Computed values

At the a learned potential, harmonic, on a structure that the potential relaxed and DFT didn't level, Cu₃NaSe₂ (#186) shows a lowest zone-center optical phonon frequency (MLIP, imaginary shown as negative) of 13 cm^-1, a MLIP highest zone-center phonon frequency without the non-analytical correction of 254 cm^-1, a lowest phonon frequency at cell-doubling wavevectors from a machine-learning potential (negative if imaginary) of -51 cm^-1, a largest imaginary phonon frequency from a machine-learning potential (given as negative, 0 if none) of -51 cm^-1 and an upper limit of the phonon spectrum predicted by an ML potential of 254 cm^-1.